Computed values

We ran r2SCAN+rVV10 on Bi2CuInO6 in No. 1 and found that its energy of formation is -1.27 eV per atom.
Experimentally, Cu3As (phase not stated) has a formation enthalpy of -2.8 kcal/mol (298 K). We ran r2SCAN+rVV10 on Cu3As in No. 164 (without spin polarization) and found that its energy of formation is 0.06 eV per atom.
When Sr3WTe5 in No. 2 is calculated with r2SCAN+rVV10, the energy of formation is -1.34 eV per atom.
We ran PBEsol on Mo9Ge in No. 12 and found that its energy of formation is -0.03 eV per atom.